First-principles data

ordered GeSe0.25S0.75 (P-1), Ag interstitial defect (Ag_i), ordered alloy / DD-RSH-CAM / Ag–Ge nearest-neighbour bond length for charge +1 2.49 Å / Ag–Ge nearest-neighbour bond length for charge -1 2.50 Å